{"compound": "Hf(cyclo[CCHCHCHCH])Cl3 adsorbed on Hf/N-terminated HfN(100)", "method": "rev-vdW-DF2", "shortest adsorbate-to-substrate Hf–N bond distance [Å]": 2.13, "shortest adsorbate-surface Hf-Hf bond length [Å]": 3.02, "shortest adsorbate-to-substrate C–Hf bond distance [Å]": 2.37, "shortest adsorbate-to-substrate Cl–Hf bond distance [Å]": 2.60, "d_Hf–C of the adsorbed species [Å]": 2.30, "maximum C-C bond length within the adsorbate [Å]": 1.46}